Calculated properties

At the a mean-field microkinetic model on r2SCAN+rVV10//rev-vdW-DF2 (worse than guessing on published processes) level, thermal ALD of Mo on Mo(110) from MoOF4, then HI, then H2 (doses: 10 Pa for 2 s then 100 Pa for 10 s then 100 Pa for 10 s, with 5 s purges) (remark: this model missed its lab check; saturation is unsure, as dense layers rebuild the surface; no growth of Mo; that may be false, as this functional puts deposition too far uphill) shows a net Mo growth per cycle (200 °C) of 0.00 atoms/nm² and a net Mo growth per cycle (300 °C) of 0.15 atoms/nm².

At the a mean-field microkinetic model on r2SCAN+rVV10//rev-vdW-DF2 (worse than guessing on published processes) level, thermal AB-cycle ALD of Mo$_3$Si (A = MoBr$_4$, B = SiH$_2$I$_2$) on Si-terminated Mo$_3$Si(110) (doses: 10 Pa for 2 s then 100 Pa for 10 s, with 5 s purges) (remark: this model missed its lab check; growth from the precursor alone may be false; some by-products' volatility is assumed; self-limited growth, off the film's composition; the amount may depend on the film's assumed reach; the outcome rests on a by-product's vapour pressure, which is very unsure) shows a net Mo growth per cycle (400 °C) of 23 atoms/nm² and a net Si growth per cycle (400 °C) of 46 atoms/nm².